With r2SCAN+rVV10, we obtain for the ligand transfer F* + Al(CH3)3 → CH3* + AlF(CH3)2, which hands CH3 to the added Al atom (originally bonded to 5 F) on α-AlF3(01-12) with one extra AlF3 formula unit (surface unit cell of 1.92 nm²) a length of the new C-Al bond in the product of 1.91 Å.